Task: estimate the DFT (PBEsol) result for Ca2Ru4B2SnSi3 (I4mm, tetragonal).
Answer: density of states within about 0.4 eV of the Fermi level 0.334 states/eV per atom and energy of mixing from CaRu2BSi2 and CaRu2BSn2 in the P4/mmm structure 8.983 meV/atom

Q: What does HISS give for a neutral Mg antisite on the Pd site in SrMg4Pd2 (P4_2/mnm, tetragonal) (28-atom host supercell)?
A: The density of states within about 0.4 eV of the Fermi level is 0.345 states/eV per atom.

Task: estimate the DFT (PBEsol) result for a neutral Si vacancy in MoIrSi (Pnma) (24-atom cell).
Answer: density of states within about 0.4 eV of the Fermi level 0.686 states/eV per atom

Q: What does TM give for Zr substituting for Y (next to 3 As and 3 Te) in Y3AsTe2 (P-3m1) (1 in 12)?
A: The density of states within about 0.4 eV of the Fermi level is 0.526 states/eV per atom.

Q: What does DFT (LDA) give for S substituting for Se (site 2 of 3) in TiMoSe3Te (P3m1) (1 in 12)?
A: The density of states within about 0.4 eV of the Fermi level is 0.381 states/eV per atom.

Task: estimate the DFT (r2SCAN) result for Ru3Pd3Al2Ga4 (C2/m, monoclinic).
Answer: density of states within about 0.4 eV of the Fermi level 0.222 states/eV per atom and energy of mixing from RuPdGa2 and RuPdAl2 in the P4/mmm structure 0.336 meV/atom

Q: What does DFT (r2SCAN) give for Rh-site Ru (next to 1 Mn, 5 Rh and 8 Ti) in Ti4MnRh3 (P4/mmm, tetragonal) (on 1 of 12 sublattice sites) (remark: doubtful: the cells may differ in a second way, such as a distortion that only some of them made, so their differences needn't come from the stated change)?
A: The density of states within about 0.4 eV of the Fermi level is 0.854 states/eV per atom.

Q: What does DFT (PBEsol) give for a neutral Sn vacancy (site 1 of 3) in La2Pt3IrSn4 (C222) (30-atom cell)?
A: The density of states within about 0.4 eV of the Fermi level is 0.646 states/eV per atom.

Q: What does DFT (r2SCAN) give for Ti3CoPd2 (P4/mmm) (remark: doubtful: it relaxed to a cell whose proportions differ from the given one's by over 8%)?
A: The density of states within about 0.4 eV of the Fermi level is 0.893 states/eV per atom, the spin polarisation near the Fermi level is 26.51 % and the largest spin moment on one atom is 1.461 μB.

Q: What does DFT (PBEsol) give for the neutral Cu vacancy in CuGa4Al (I4/mcm, tetragonal) (24-atom host supercell)?
A: The density of states within about 0.4 eV of the Fermi level is 0.332 states/eV per atom.

Q: What does SCAN give for Pt3AuAs8 (R-3, rhombohedral)?
A: The density of states within about 0.4 eV of the Fermi level is 0.290 states/eV per atom.

Q: What does DFT (r2SCAN) give for TiAl3Ir4Co16 (P-43m, cubic) (remark: doubtful)?
A: The density of states within about 0.4 eV of the Fermi level is 0.920 states/eV per atom, the spin polarisation near the Fermi level is -57.31 %, the largest spin moment on one atom is 1.850 μB and the energy of mixing from TiIrCo4 and AlIrCo4 in the F-43m structure is -0.701 meV/atom.

Task: estimate the DFT (PBEsol) result for a neutral vanadium antisite on the Mo site in V2MoCr (P4/mmm, tetragonal) (32-atom host supercell).
Answer: density of states within about 0.4 eV of the Fermi level 0.957 states/eV per atom

Task: estimate the hybrid DFT (HSE06) result for ZrNbSb (I4/mmm, tetragonal).
Answer: density of states within about 0.4 eV of the Fermi level 0.400 states/eV per atom

Q: What does DFT (r2SCAN) give for W2MoSi5C8 (R3m, rhombohedral)?
A: The density of states within about 0.4 eV of the Fermi level is 0.311 states/eV per atom.

Task: estimate the r²SCAN+SOC result for Yb-site Ca in YbRhIn5 (P4/mmm, tetragonal) (on 1 of 4 sublattice sites) (remark: doubtful).
Answer: density of states within about 0.4 eV of the Fermi level 1.123 states/eV per atom